Computed values

With DFT (r2SCAN), we obtain for the (10-13) surface of hexagonal B7BeZr4 (P-6m2) a surface energy per unit area of 3.10 J/m².

With DFT (r2SCAN), we obtain for TiV6O8F6 (C2/m) a shear modulus μ of 38 GPa and a Young's modulus of 104 GPa.

Calculations on NaBi3S5 (P-1) with HSEsol yield a calculated minimum direct band gap of 1.93 eV, a ρ of 5.78 g cm⁻³ and an energy relative to competing phases of 22 meV per atom.

With DFT (r2SCAN), we obtain for Zn2GeON2 (I-4m2) a magnetic moment of 0.00 μ_B/atom.

Calculations on rhombohedral CHfNTa (R-3m) with DFT (r2SCAN) yield a shear modulus μ of 187 GPa and a Young's modulus of 465 GPa.

Calculations on orthorhombic CuHfS3Tl (Pnma) with strained cells' stresses (r2SCAN) yield a P-wave modulus M as provided to AMSET of 90 GPa.

Calculations on rhombohedral ordered ZnTe0.5Se0.5 (R3m) with r2SCAN+rVV10 yield an average volume per atom of 25.2 A^3/atom.

Calculations on monoclinic ordered W0.5Mo0.5Te2 (Cm) (temperature: 600, bands: hse06, carriers: holes, doping: 19) with AMSET without the carriers' screening of phonons (r2SCAN's bands fitted to HSE06's, with spin-orbit coupling) yield a μh (AMSET, 600 K) of 122 cm2/V·s, an AMSET-calculated p-type mobility at 600 K along the axis with the second-highest mobility of 176 cm2/V·s, a Fröhlich scattering fraction for holes in the impurity-free crystal at 600 K of 72 %, a polar optical phonon scattering rate of holes in the pure crystal at 600 K of 14.1 per ps, a μh (p = 10¹⁹ cm⁻³, 600 K, AMSET) of 63 cm2/V·s and an electrical conductivity σ computed with AMSET for 10¹⁹ cm⁻³ hole doping at 600 K of 102 S/cm.